Q: What does r2SCAN+rVV10 give for Cs2HgCd2Se4 in C2/m?
A: The electric field gradient (EFG) V_zz at cesium nuclei is 4.74 ×10²¹ V/m², the (V_xx − V_yy)/V_zz at the Cs site is 0.65, the unsigned quadrupole coupling constant (QCC) of Cs is 0.393 MHz, the highest pure quadrupole resonance frequency of cesium is 0.080 MHz, the electric field gradient (EFG) V_zz at cadmium nuclei is 5.72 ×10²¹ V/m² and the (V_xx − V_yy)/V_zz at the Cd site is 0.86.

Task: estimate the r²SCAN result for Zr4GaSn in P4/mcc.
Answer: mean interband ε″ (800–2500 nm) 29